Calculated properties

We ran r²SCAN on Co diffusing along the Ir(111)/TiN(111) CSL interface (Ti termination) (16:13 coincidence cell, rotation angle 13.9°, TiN strained by 0.8% and 0.8%) (remark: this method missed its lab check; an idealized interface) and found that its migration barrier of the Co_Ir–V_Ir complex in the [$\bar{1}$01] direction is 2.55 eV and its migration barrier of the Co_Ir–V_Ir complex in the [1$\bar{2}$1] direction is 2.55 eV.
We ran RPBE on Co diffusion in bulk fcc Ir (remark: the same calculation in r2SCAN missed its lab check) and found that its E$_{m}$(Co_Ir–V_Ir) is 2.23 eV.